compound	space group	theory	result
KTi(SO₄)₂·H₂O	No. 11	hybrid DFT (HSE06)	calculated electronic band gap 3.18 eV
francium manganese titanium sulfide (Fr₂MnTiS₄)	No. 70	r2SCAN+rVV10 shifted to the HSE06 gap	calculated optical absorption onset relative to Eg 0.51 eV; photon energy hν at the 10 per micron onset of direct absorption 3.60 eV; direct-transition absorption coefficient α(589 nm) 0.00 per μm; η_max of an ideal 0.5 μm thick solar cell (direct transitions only) 3.8 %
VNiGa₂ intermetallic	No. 123	DFT (r2SCAN)	Ga 4p PDOS per atom integrated over occupied states 2.4; centroid of the occupied Ga 4p PDOS (EF = 0) -4.28 eV
Pd₄Au₅Zn intermetallic	No. 123	DFT (r2SCAN)	volume-specific absorption cross-section σ_abs/V of a small sphere in H₂O (400–700 nm) 20 μm²/μm³; volume-specific absorption cross-section σ_abs/V of a small sphere in H₂O (700–1350 nm) 4.3 μm²/μm³
gold scandium tin sulfide (AuScSnS₃)	No. 63	r2SCAN shifted to the HSE06 gap	real part of the refractive index for E ∥ a at 589 nm 4.39; refractive index n along [010] at λ = 589 nm 5.39; c-axis refractive index at 589 nm 3.89
CrV2O6	Pc	r2SCAN+U	valence band effective density of states Nv at 300 K 4.5e+20 cm^-3; spacing between the uppermost valence band and the next one of like spin 0.00 eV; energy separation between the spin-up and spin-down valence-band maxima 1.03 eV
Pd₃AgZn intermetallic	No. 12	DFT (r2SCAN)	mean imaginary dielectric constant ε₂ due to interband transitions at wavelengths of 800 to 2500 nm 26
barium copper arsenide (BaCuAs₂)	No. 63	DFT (r2SCAN)	5d-projected local density of states at the Fermi level per eV per barium atom 0.12; 3d-projected local density of states at the Fermi level per eV per copper atom 0.14; 4s-projected local density of states at the Fermi level per eV per arsenic atom 0.030; 4p-projected local density of states at the Fermi level per eV per arsenic atom 0.37